DFT results

According to DFT-PBE, rhombohedral CrTaC$_{2}$ (chromium tantalum carbide) (R$\bar{3}$m) has a density of states within about 0.2 eV of the Fermi energy of 0.490 states/eV per atom, a mean Fermi speed of 3.874 10⁵ m/s, a spin polarization near E$_{F}$ of 29.96 % and a highest spin magnetic moment among all atomic sites of 1.811 μ_B.
According to DFT-PBEsol, the (001) surface of orthorhombic MoFe$_{2}$B$_{4}$ (molybdenum iron boride) (Immm) (12.5 Å thick film) has a magnetization M of 0.32 Bohr magnetons per atom.
At the DFT-PBEsol level, monoclinic GaAl$_{2}$In$_{2}$Sb$_{5}$ (gallium aluminum indium antimonide) (Cm) shows a volume per atom of 31.2 Å³ per atom.
According to DFT (LDA), a S dopant on a Cl site (S$_{\mathrm{Cl}}$) (2-fold site) in triclinic HfCl$_{4}$ (hafnium chloride) (P$\bar{1}$) (1 out of 24) (remark: doubtful: it includes the strain energy of another functional's geometry) has a ΔE$_{sub}$ of 2.74 eV.
At the DFT-r2SCAN level, tetragonal Ba$_{2}$S$_{3}$ (barium sulfide) (I4$_{1}$md) shows a ΔE$_{f}$ of -1.94 eV per atom.
According to DFT (LDA), an ultrathin sheet of rhombohedral GaInSeTe (R3m) (3 layers thick) (remark: doubtful: the gap is so narrow that the bands may be crossed or inverted) has a calculated E$_{g}$ of 0.08 eV.
At the MS2 level, the face-centered cubic Ba (111) surface (10.7 Å thick film) (remark: doubtful) shows a density of states within about 0.2 eV of the Fermi energy of 2.060 states/eV per atom.
At the DFT-PBE level, T2-phase NbNaO$_{3}$ shows a lattice parameter a of 5.528 angstrom, a c-axis length of 3.976 angstrom, a volumetric mass density of 4.481 g/cm³, an avg. NN distance r$_{NN}$ of 2.099 angstrom and a mean separation ⟨d⟩ between niobium and its 6 closest neighbors of 1.989 angstrom. In experiments on it, a = 5.564, c = 3.943 Å (phase II, tetragonal, 873 K). In experiments on NbNaO3 (lueshite, Pbcm), the density is 4.575 g/cm³ (X-ray density).
At the DFT-PBE level, the (10$\bar{1}$0) surface of trigonal MoNbAs$_{2}$ (molybdenum niobium arsenide) (P$\bar{3}$m1) (11.5 Å thick film) shows an E$_{surf}$ of 1.29 J m-2.
According to DFT-PBEsol, a neutral Pd antisite on the Au site (Pd$_{\mathrm{Au}}$) in rhombohedral Pd-Au compound PdAu (R$\bar{3}$m) (32-atom supercell under -0.5% (0001) biaxial strain ({111} of the parent cubic lattice)) (remark: doubtful) has a density of states within about 0.4 eV of the Fermi energy of 0.727 states/eV per atom.
According to DFT-r2SCAN, a neutral vacant Rh site (Va$_{\mathrm{Rh}}$) in rhombohedral RhF$_{3}$ (rhodium fluoride) (R$\bar{3}$c) (periodic cell with 32 atoms) has a M$_{tot}$ per cell of 3 μ_B and a highest spin magnetic moment among all atomic sites of 0.631 μ_B.
At the DFT-r2SCAN level, the rhombohedral ordered SnSe$_{0.2}$Te$_{0.8}$ (11$\bar{2}$0) surface (R$\bar{3}$m) (4.4 Å thick film) (remark: doubtful: it includes the strain energy of another functional's geometry) shows an E$_{surf}$ of 0.18 J m-2.
At the DFT-PBE level, orthorhombic ordered Si$_{0.5}$Ge$_{0.5}$ (Cmc2$_{1}$) shows a calculated E$_{g}$ of 0.36 eV. Measurements on Si0.5Ge0.5 (alloy, amorphous) find an optical gap of 1.43 eV (film, hydrogenated a-Si,Ge:H, about 50 at.% Ge, magnetron sputtered, Tauc plot).
According to DFT-PBEsol, the L12 GaFe$_{3}$ (111) surface (6.2 Å thick film) has a magnetization M of 1.72 Bohr magnetons per atom.
According to optB88-vdW, a Sn dopant on an In site (Sn$_{\mathrm{In}}$) in hexagonal AlIn$_{2}$GaO$_{6}$ (aluminum indium gallium oxide) (P$\bar{6}$m2) (1 out of 6) (remark: doubtful: it includes the strain energy of another functional's geometry) has a ΔE$_{sub}$ of 0.89 eV.
At the DFT-PBE level, a neutral vacant In site (Va$_{\mathrm{In}}$) (next to 2 As and 2 P) in orthorhombic In$_{4}$PAs$_{2}$Sb (Pmm2) (32-atom supercell, elemental reference states) (remark: doubtful) shows a ΔE$_{f}$ of 3.12 eV.